Simulation summary

[HSE06 ΔSCF on r2SCAN+rVV10 geometries] hydroxylated rutile SnO2(110), with 4.7 terminal OH and 4.7 bridging OH per nm², surface O atom (bonded to H and Sn, and to Zn of the adsorbate; 0.1 Å above the adsorbate-free surface's top heavy atom; one of 2 alike) beside the adsorbed product of the step O-H* + O-ZnEt* → (O)2Zn* + C2H6 (earlier: ZnEt2 binds at O-H and loses Et as C2H6), coverage 0.78 per nm² (remark: its lab check passed, but had no case like this; the product may have lower forms): O 1s core-level binding energy (CLBE, from the surface's pre-adsorption vacuum level, aligned to one measured peak) = 537.33 eV, E_B(O 1s) − E_B(substrate O 1s) = 1.30 eV